Compound	Symmetry	Case	experiment	Theory	Result
LuOs2	P63/mmc	-	a = 5.254, c = 8.661 Å (C14)	r²SCAN	unit-cell parameter a 5.231 Å; cell parameter along the c axis 8.768 Å; calculated density 17.75 g/cm^3; average nearest-neighbor distance ⟨dNN⟩ 2.738 Å; mean nearest-neighbour (NN) distance of lutetium for a coordination number of 16 3.125 Å
Cu2InAlSe4	I-4, #82	-	-	GGA-PBEsol	unit-cell parameter a 5.663 Å; cell parameter along the c axis 11.32 Å
monoclinic hafnia	-	Bi_Hf defect, 1 in 8	-	GGA-PBE	unit-cell parameter a 5.214 Å; lattice constant b 5.251 Å; cell parameter along the c axis 5.417 Å; average distance from the impurity site to the 7 nearest atoms 2.291 Å; volumetric strain based on volume per atom 3.139 %
ScTaO4	Cmmm	P substituting for O (next to 1 Sc and 2 Ta), under -3% of biaxial strain in the (100) plane ({110} on the underlying tetragonal axes), 1 in 16	-	GGA-PBEsol	unit-cell parameter a 6.647 Å; lattice constant b 6.659 Å; cell parameter along the c axis 3.019 Å; average distance from the impurity site to the 3 nearest atoms 2.184 Å; volumetric strain based on volume per atom -1.149 %